First-principles data

1. dissociation of adsorbed Hf(N(CH₃)₂)(NH) into adsorbed Hf(NH) and adsorbed N(CH₃)₂ on Hf/N-terminated HfN(100): harmonic transition-state theory on r2SCAN+rVV10//rev-vdW-DF2 (remark: the same calculation in rev-vdW-DF2 missed its lab check on barriers; the program warned about an electronic state) base-10 logarithm of the forward reaction rate constant in s⁻¹ at 200 °C -1.7, base-10 logarithm of the forward reaction rate constant in s⁻¹ at 300 °C 0.9, base-10 logarithm of the forward reaction rate constant in s⁻¹ at 400 °C 2.6, log10 of the reverse rate coefficient in s⁻¹ per surface site at 300 °C, for unit coverages of the reacting species 9.0
2. dicobalt hexacarbonyl tert-butylacetylene adsorbed on amorphous Si3N4 with 4.3 NH2 and 4.3 NH per nm², coverage 0.43 per nm², intact: ωB97M-V//r2SCAN+rVV10 (remark: not checked against measurements; one small patch, and a learned potential made the glass; the surface is metastable, as it has a lower form) E_slab+ads − E_slab − E_ads,free -0.94 eV
3. the aqueous cleavage of the Ge-Si bond of Ge(SiH3)(OH)2-SiH3 (a cluster model of SiGe) by HF with HCl, 3 further explicit waters, etchant at 1 mol/L, its parts already together, associative path: ωB97M-V/C-PCM//B3LYP-D4 (remark: this method missed its lab check; ωB97M-V's barriers for Ge and SiGe are far above those from measured etch rates) Gibbs free energy of activation ΔG‡ at 25 °C for the greatest climb from the reactants or any previously reached minimum 157.8 kJ/mol, common logarithm of the transition-state theory (TST) rate per bond per second with 1 molar pre-associated etchant at 25 °C -14.9
4. NH/W(110), surface cell area 1.14 nm²: optB88-vdW//rev-vdW-DF2 (remark: the surface itself rearranges; a forced packing, past saturation) adlayer formation energy per adsorbate at 14.9/nm², with gaseous NH₃ and H₂ as reference states -1.05 eV, adlayer formation energy per adsorbate at 15.8/nm², with gaseous NH₃ and H₂ as reference states -0.85 eV
5. added oxygen atom in amorphous Ta₃₆Si₁₄N₅₀, averaged over structural models: r2SCAN meta-GGA (remark: not checked against measurements; one hop may have a higher saddle; the chain of hops may not join up in DFT; a cell of the glass isn't fully settled; leaves out a cell with no converged saddle; a learned potential made the glass) zero-point correction to the activation energy of permeation (from triplet O2 gas) 0.02 eV
6. amorphous In-Ga-Zn oxide (In:Ga:Zn = 2:1:1), In atom (neighbours O at 2.08, 2.10, 2.20, 2.20, 2.22 and 2.35 Å; nearest metal Ga at 3.05 Å; 2.58 Å from the defect) at interstitial H (charge +1; as a hydroxyl; nearest metals Zn at 2.3 Å, In at 2.6 Å, In at 2.7 Å, In at 2.9 Å and In at 2.9 Å): HSE06 on r2SCAN geometries (remark: such values missed their lab check, which had only other elements; a learned potential made the glass) ¹¹⁵In C_Q 276 MHz, asymmetry parameter of the nuclear quadrupole interaction 0.07
7. the gas-phase insertion MoCl5 + SiCl2 → Mo(SiCl3)Cl4: PBE0-D3(BJ)//ωB97X-D3(BJ) (remark: the same calculation in ωB97M-V missed its lab check on transition metals' reaction enthalpies) reaction enthalpy ΔH_r (298 K) -197.3 kJ/mol
8. interstitial H near the interface of amorphous Al2O3 on β-Ga2O3(-201), depth of 5.3 Å in amorphous Al₂O₃ from interface 1, 1 O neighbor(s) in charge state +1, 2 Al neighbor(s) in charge state -1: HISS (remark: one site in one model; a metastable level in HSE06; the same calculation in HSE06 missed its lab check) ε(0/-1) above the β-Ga₂O₃ valence band maximum 3.16 eV